First-principles data

Task: estimate the r²SCAN+rVV10 result for the reaction P-O + HBr → P-Br + H-O of one molecule with one P-O bond in B- and P-doped silica glass with B:P:Si = 3:2:14 (simulated as Si₂₈B₆P₄O₇₅) (at one 1.56 Å bond picked as typical, with the attacked P bonded to 4 O, and the leaving O to 1 P and 1 Si at an angle of 138° to the bond, at the transition state) (remark: the glass is a bond-switching model).
Answer: q_Bader(attacked P) 3.37 e, QTAIM charge of the leaving O atom -1.45 e, net Bader charge on the reacting molecule's Br -0.48 e and Bader charge q(H) of the transferred atom 0.65 e